Calculated properties

- CaSc2O4 [Cmcm]: r²SCAN (remark: doubtful) hole eff. mass (directional harmonic avg.) 1.319 m₀
- tetragonal CuAuSn [I4/mmm], (100)-oriented surface, 4.1 Å film: MACE-MPA-0 (machine-learned potential) specific surface energy 0.7 J/m²
- monoclinic CuCd<sub>2</sub>GaS<sub>4</sub> [Cm], point defect Cu<sub>Ga</sub><sup>0</sup>, 32-atom cell, from the pure elements: LDA (remark: doubtful: it includes the strain energy of another functional's geometry) formation energy E<sub>f</sub> 1.6 eV
- monoclinic Au<sub>3</sub>InAl [P2<sub>1</sub>/m], (010)-oriented surface, 6.4 Å film: v2-sregTM electronic density of states near the Fermi level (within about 0.2 eV) 0.393 states/eV per atom
- orthorhombic Ti<sub>2</sub>VSi<sub>6</sub> [C222], point defect Vac<sub>Ti</sub><sup>0</sup>, 36-atom cell: HSE electronic density of states near the Fermi level (within about 0.4 eV) 0.290 states/eV per atom
- clinoenstatite-type magnesium metagermanate, point defect Ni<sub>Mg</sub> (site 1 of 2), 1 in 8: r²SCAN cell spin magnetic moment 2 μ_B, highest spin magnetic moment among all atomic sites 1.693 μ_B
- Zr2RhAu6 [C2/m], (001) surface, 12.5 Å film: r²SCAN work function 4.7 eV
- monoclinic In<sub>4</sub>AlAs<sub>3</sub>Sb<sub>2</sub> [Cm], (010)-oriented surface, 8.7 Å film: GGA-PBEsol specific surface energy 0.5 J/m²
- tetragonal Ti<sub>3</sub>TaIn<sub>2</sub> [P4/mmm], (110)-oriented surface, 7.0 Å film: WC work function 4.4 eV
- monoclinic Ti<sub>3</sub>TaAl<sub>4</sub> [C2/m], point defect Zn<sub>Al</sub> (site 1 of 2), 1 in 16: r²SCAN+SOC electronic density of states near the Fermi level (within about 0.4 eV) 0.698 states/eV per atom
- CaFeGaO4 [Cmcm]: PBEsol+DMFT maximum long-time d-shell magnetic moment in the paramagnetic phase 4.690 μ_B, maximum instantaneous local moment of a d shell 4.719 μ_B
- Ni5Al [P-62m], Hg substituting for Al, 1 in 6: r²SCAN lattice parameter a 4.339 Å, lattice constant c 4.070 Å, average distance from the dopant site to its 12 nearest neighbors 2.582 Å, volume change per atom 1.985 %
- cubic TiRhCoSn [F-43m], (110)-oriented surface, 8.7 Å film: rVV10 (remark: not the ground state) work function 4.5 eV
- tetragonal TiPt<sub>2</sub>Al [P4/mmm], point defect V<sub>Ti</sub><sup>0</sup>, under -1% of biaxial strain in the (001) plane, 48-atom cell: GGA-PBEsol average outward displacement of the defect's nearest neighbors -0.033 Å, maximum atomic displacement in the host lattice 0.159 Å
- tetragonal CaBiO<sub>2</sub>I [I4mm], (100)-oriented surface, 8.0 Å film: optB86b-vdW E<sub>vac</sub> − E<sub>CBM</sub> 3.2 eV
- HfTa4VC4 [R-3m], neutral V-on-Hf antisite, 40-atom cell, from the pure elements: PET-OMat-S (machine-learned potential) formation energy E<sub>f</sub> 1.3 eV